{"formula": "a single Mo adatom on one layer of pseudomorphic Ag on Ru(0001)", "xc": "transition-state theory on r2SCAN+rVV10", "remark": "not checked against measurements; the added element's arrangement is assumed; only a scale, as the barrier is under 3 kT", "site-to-site jump frequency per path along the easiest direction at 25 °C [s⁻¹]": 5.2e+11, "site-to-site jump frequency per path along the easiest direction at 100 °C [s⁻¹]": 6.1e+11, "site-to-site jump frequency per path along the easiest direction at 250 °C [s⁻¹]": 7.3e+11, "site-to-site jump frequency per path along the easiest direction at 400 °C [s⁻¹]": 8.1e+11}
{"formula": "single manganese adatom on the clean (001) face of tetragonal W2N isostructural with β-Mo2N", "xc": "transition-state theory on rev-vdW-DF2", "remark": "the same calculation in r2SCAN+rVV10 missed its lab check on barriers; the adatom is metastable, as it's lower once it enters or rearranges the surface; the surface is metastable, as it has a lower form", "site-to-site jump frequency per path along the easiest direction at 25 °C [s⁻¹]": 16, "site-to-site jump frequency per path along the easiest direction at 100 °C [s⁻¹]": 3000, "site-to-site jump frequency per path along the easiest direction at 250 °C [s⁻¹]": 1.2e+06, "site-to-site jump frequency per path along the easiest direction at 400 °C [s⁻¹]": 3.3e+07}
{"formula": "single Ru adatom on the Mo(110) surface whose outermost layer is one-quarter Au", "xc": "transition-state theory on RPBE with r2SCAN+rVV10's prefactor", "remark": "not checked against measurements; the added element's arrangement is assumed", "site-to-site jump frequency per path along the easiest direction at 25 °C [s⁻¹]": 2.2e-11, "site-to-site jump frequency per path along the easiest direction at 100 °C [s⁻¹]": 9e-07, "site-to-site jump frequency per path along the easiest direction at 250 °C [s⁻¹]": 0.17, "site-to-site jump frequency per path along the easiest direction at 400 °C [s⁻¹]": 140}
{"formula": "single Mo adatom on the Co(0001) surface whose outermost layer is one-quarter Zr", "xc": "transition-state theory on RPBE", "remark": "not checked against measurements; a lower route may have been missed; functionals disagree on its spin; the added element's arrangement is assumed", "site-to-site jump frequency per path along the easiest direction at 25 °C [s⁻¹]": 5.4e-06, "site-to-site jump frequency per path along the easiest direction at 100 °C [s⁻¹]": 0.022, "site-to-site jump frequency per path along the easiest direction at 250 °C [s⁻¹]": 270, "site-to-site jump frequency per path along the easiest direction at 400 °C [s⁻¹]": 52000}
{"formula": "isolated copper adatom on a two-layer pseudomorphic copper film on the (111) surface of rhodium", "xc": "transition-state theory on r2SCAN+rVV10 with PBEsol's prefactor", "remark": "not checked against measurements; the program warned about an electronic state; the slab's magnetism may be an artefact; the added element's arrangement is assumed; only a scale, as the barrier is under 3 kT", "site-to-site jump frequency per path along the easiest direction at 25 °C [s⁻¹]": 2.8e+11, "site-to-site jump frequency per path along the easiest direction at 100 °C [s⁻¹]": 4.2e+11, "site-to-site jump frequency per path along the easiest direction at 250 °C [s⁻¹]": 6.7e+11, "site-to-site jump frequency per path along the easiest direction at 400 °C [s⁻¹]": 8.7e+11}
{"formula": "a single Al adatom on W(110)", "xc": "transition-state theory on r2SCAN+rVV10", "remark": "this method missed its lab check on barriers", "site-to-site jump frequency per path along the easiest direction at 25 °C [s⁻¹]": 400, "site-to-site jump frequency per path along the easiest direction at 100 °C [s⁻¹]": 43000, "site-to-site jump frequency per path along the easiest direction at 250 °C [s⁻¹]": 8.7e+06, "site-to-site jump frequency per path along the easiest direction at 400 °C [s⁻¹]": 1.7e+08}
{"formula": "individual Rh atom on the (100) surface of Cu", "xc": "transition-state theory on RPBE with r2SCAN+rVV10's prefactor", "remark": "the same calculation in r2SCAN+rVV10 missed its lab check on barriers", "site-to-site jump frequency per path along the easiest direction at 25 °C [s⁻¹]": 0.0074, "site-to-site jump frequency per path along the easiest direction at 100 °C [s⁻¹]": 6.8, "site-to-site jump frequency per path along the easiest direction at 250 °C [s⁻¹]": 16000, "site-to-site jump frequency per path along the easiest direction at 400 °C [s⁻¹]": 1.2e+06}
{"formula": "one Pt atom adsorbed on the bare (0001) surface of α-Al2O3", "xc": "transition-state theory on r2SCAN+rVV10", "remark": "this method missed its lab check on barriers; the program warned about an electronic state", "site-to-site jump frequency per path along the easiest direction at 25 °C [s⁻¹]": 1600, "site-to-site jump frequency per path along the easiest direction at 100 °C [s⁻¹]": 110000, "site-to-site jump frequency per path along the easiest direction at 250 °C [s⁻¹]": 1.4e+07, "site-to-site jump frequency per path along the easiest direction at 400 °C [s⁻¹]": 2e+08}
{"formula": "adsorbed F monomer on the clean (001) surface of beta-Mo2N", "xc": "transition-state theory on RPBE with rev-vdW-DF2's prefactor", "remark": "the same calculation in r2SCAN+rVV10 missed its lab check on barriers", "site-to-site jump frequency per path along the easiest direction at 25 °C [s⁻¹]": 630000, "site-to-site jump frequency per path along the easiest direction at 100 °C [s⁻¹]": 1.4e+07, "site-to-site jump frequency per path along the easiest direction at 250 °C [s⁻¹]": 5.2e+08, "site-to-site jump frequency per path along the easiest direction at 400 °C [s⁻¹]": 3.8e+09}
{"formula": "single O adatom on uncoated GaN(10-10)", "xc": "transition-state theory on rev-vdW-DF2 with r2SCAN+rVV10's prefactor", "remark": "the same calculation in r2SCAN+rVV10 missed its lab check on barriers; the program warned about an electronic state", "site-to-site jump frequency per path along the easiest direction at 25 °C [s⁻¹]": 3.1e-06, "site-to-site jump frequency per path along the easiest direction at 100 °C [s⁻¹]": 0.020, "site-to-site jump frequency per path along the easiest direction at 250 °C [s⁻¹]": 420, "site-to-site jump frequency per path along the easiest direction at 400 °C [s⁻¹]": 110000}
{"formula": "individual Cu atom on the (110) surface of Pd", "xc": "transition-state theory on RPBE with PBEsol's prefactor", "remark": "the same calculation in r2SCAN+rVV10 missed its lab check on barriers; the slab's magnetism may be an artefact", "site-to-site jump frequency per path along the easiest direction at 25 °C [s⁻¹]": 5.3e+06, "site-to-site jump frequency per path along the easiest direction at 100 °C [s⁻¹]": 7.3e+07, "site-to-site jump frequency per path along the easiest direction at 250 °C [s⁻¹]": 1.5e+09, "site-to-site jump frequency per path along the easiest direction at 400 °C [s⁻¹]": 7.8e+09}
{"formula": "isolated B_ad on θ-TaN(0001) (clean, Ta termination)", "xc": "transition-state theory on rev-vdW-DF2", "remark": "the same calculation in r2SCAN+rVV10 missed its lab check on barriers", "site-to-site jump frequency per path along the easiest direction at 25 °C [s⁻¹]": 300, "site-to-site jump frequency per path along the easiest direction at 100 °C [s⁻¹]": 40000, "site-to-site jump frequency per path along the easiest direction at 250 °C [s⁻¹]": 1.1e+07, "site-to-site jump frequency per path along the easiest direction at 400 °C [s⁻¹]": 2.3e+08}
{"formula": "homoepitaxial Pt adatom on Pt(111) under 3% biaxial compressive strain", "xc": "transition-state theory on PBEsol with r2SCAN+rVV10's prefactor", "remark": "not checked against measurements", "site-to-site jump frequency per path along the easiest direction at 25 °C [s⁻¹]": 6.5e+07, "site-to-site jump frequency per path along the easiest direction at 100 °C [s⁻¹]": 5.2e+08, "site-to-site jump frequency per path along the easiest direction at 250 °C [s⁻¹]": 5.5e+09, "site-to-site jump frequency per path along the easiest direction at 400 °C [s⁻¹]": 2.1e+10}
{"formula": "adsorbed Al monomer on clean NiSi(010) (Miller indices referred to the Pnma cell with shortest edge b)", "xc": "transition-state theory on RPBE with r2SCAN+rVV10's prefactor", "remark": "the same calculation in r2SCAN+rVV10 missed its lab check on barriers; the thin slab distorts; the surface is metastable, as it has a lower form", "site-to-site jump frequency per path along the easiest direction at 25 °C [s⁻¹]": 0.075, "site-to-site jump frequency per path along the easiest direction at 100 °C [s⁻¹]": 46, "site-to-site jump frequency per path along the easiest direction at 250 °C [s⁻¹]": 71000, "site-to-site jump frequency per path along the easiest direction at 400 °C [s⁻¹]": 4.1e+06}
{"formula": "individual Cl adatom on monolayer graphene", "xc": "transition-state theory on PBEsol with r2SCAN+rVV10's prefactor", "remark": "the same calculation in r2SCAN+rVV10 missed its lab check on barriers; only a scale, as the barrier is under 3 kT", "site-to-site jump frequency per path along the easiest direction at 25 °C [s⁻¹]": 4.8e+11, "site-to-site jump frequency per path along the easiest direction at 100 °C [s⁻¹]": 5.3e+11, "site-to-site jump frequency per path along the easiest direction at 250 °C [s⁻¹]": 5.9e+11, "site-to-site jump frequency per path along the easiest direction at 400 °C [s⁻¹]": 6.3e+11}
{"formula": "a single Ni adatom on monolayer 1T-HfS2", "xc": "transition-state theory on HSE06//r2SCAN+rVV10 with r2SCAN+rVV10's prefactor", "remark": "the same calculation in r2SCAN+rVV10 missed its lab check on barriers", "site-to-site jump frequency per path along the easiest direction at 25 °C [s⁻¹]": 0.0015, "site-to-site jump frequency per path along the easiest direction at 100 °C [s⁻¹]": 1.9, "site-to-site jump frequency per path along the easiest direction at 250 °C [s⁻¹]": 6500, "site-to-site jump frequency per path along the easiest direction at 400 °C [s⁻¹]": 600000}
{"formula": "lone Al adatom on pristine Si(100) (asymmetric dimers, p(2×2) periodicity)", "xc": "transition-state theory on r2SCAN+rVV10", "remark": "this method missed its lab check on barriers; may depend on the cell and k-mesh", "site-to-site jump frequency per path along the easiest direction at 25 °C [s⁻¹]": 3e+07, "site-to-site jump frequency per path along the easiest direction at 100 °C [s⁻¹]": 3.1e+08, "site-to-site jump frequency per path along the easiest direction at 250 °C [s⁻¹]": 4.4e+09, "site-to-site jump frequency per path along the easiest direction at 400 °C [s⁻¹]": 1.9e+10}
{"formula": "single Ru adatom on the Ta(110) surface whose outermost layer is one-quarter Pd", "xc": "transition-state theory on r2SCAN+rVV10", "remark": "not checked against measurements; the added element's arrangement is assumed", "site-to-site jump frequency per path along the easiest direction at 25 °C [s⁻¹]": 4e-07, "site-to-site jump frequency per path along the easiest direction at 100 °C [s⁻¹]": 0.0024, "site-to-site jump frequency per path along the easiest direction at 250 °C [s⁻¹]": 47, "site-to-site jump frequency per path along the easiest direction at 400 °C [s⁻¹]": 11000}
{"formula": "a single Mg adatom on bare TiN(111), ending in Ti", "xc": "transition-state theory on RPBE with rev-vdW-DF2's prefactor", "remark": "the same calculation in r2SCAN+rVV10 missed its lab check on barriers; the program warned about an electronic state; the slab's magnetism may be an artefact; only a scale, as the barrier is under 3 kT", "site-to-site jump frequency per path along the easiest direction at 25 °C [s⁻¹]": 3.2e+11, "site-to-site jump frequency per path along the easiest direction at 100 °C [s⁻¹]": 4.7e+11, "site-to-site jump frequency per path along the easiest direction at 250 °C [s⁻¹]": 7.3e+11, "site-to-site jump frequency per path along the easiest direction at 400 °C [s⁻¹]": 9.4e+11}
{"formula": "a single Si adatom on monolayer MoS2", "xc": "transition-state theory on r2SCAN+rVV10", "remark": "this method missed its lab check on barriers; assumes that the spin changes freely along the path; functionals disagree on its spin", "site-to-site jump frequency per path along the easiest direction at 25 °C [s⁻¹]": 1.2e+08, "site-to-site jump frequency per path along the easiest direction at 100 °C [s⁻¹]": 7.4e+08, "site-to-site jump frequency per path along the easiest direction at 250 °C [s⁻¹]": 6e+09, "site-to-site jump frequency per path along the easiest direction at 400 °C [s⁻¹]": 1.9e+10}
{"formula": "isolated Ir adatom on Ir(111) with 0.25 ML of Al substituted into the surface layer", "xc": "transition-state theory on RPBE with r2SCAN+rVV10's prefactor", "remark": "not checked against measurements; the added element's arrangement is assumed", "site-to-site jump frequency per path along the easiest direction at 25 °C [s⁻¹]": 980000, "site-to-site jump frequency per path along the easiest direction at 100 °C [s⁻¹]": 1.9e+07, "site-to-site jump frequency per path along the easiest direction at 250 °C [s⁻¹]": 5.6e+08, "site-to-site jump frequency per path along the easiest direction at 400 °C [s⁻¹]": 3.6e+09}
{"formula": "individual Ta atom on the (0001) surface of Ti", "xc": "transition-state theory on PBEsol", "remark": "the same calculation in r2SCAN+rVV10 missed its lab check on barriers; the program warned about an electronic state; only a scale, as the barrier is under 3 kT", "site-to-site jump frequency per path along the easiest direction at 25 °C [s⁻¹]": 1.1e+11, "site-to-site jump frequency per path along the easiest direction at 100 °C [s⁻¹]": 1.8e+11, "site-to-site jump frequency per path along the easiest direction at 250 °C [s⁻¹]": 3.1e+11, "site-to-site jump frequency per path along the easiest direction at 400 °C [s⁻¹]": 4.3e+11}
{"formula": "individual Mo atom on the (111) surface of Au", "xc": "transition-state theory on RPBE with r2SCAN+rVV10's prefactor", "remark": "the same calculation in r2SCAN+rVV10 missed its lab check on barriers; only a scale, as the barrier is under 3 kT", "site-to-site jump frequency per path along the easiest direction at 25 °C [s⁻¹]": 3.2e+11, "site-to-site jump frequency per path along the easiest direction at 100 °C [s⁻¹]": 4.5e+11, "site-to-site jump frequency per path along the easiest direction at 250 °C [s⁻¹]": 6.6e+11, "site-to-site jump frequency per path along the easiest direction at 400 °C [s⁻¹]": 8.2e+11}
{"formula": "single Au adatom supported on a WSe2 monolayer sheet", "xc": "transition-state theory on r2SCAN+rVV10", "remark": "this method missed its lab check on barriers; the prefactor is assumed, and may be tenfold off; only a scale, as the barrier is under 3 kT", "site-to-site jump frequency per path along the easiest direction at 25 °C [s⁻¹]": 3.6e+12, "site-to-site jump frequency per path along the easiest direction at 100 °C [s⁻¹]": 5e+12, "site-to-site jump frequency per path along the easiest direction at 250 °C [s⁻¹]": 8e+12, "site-to-site jump frequency per path along the easiest direction at 400 °C [s⁻¹]": 1.1e+13}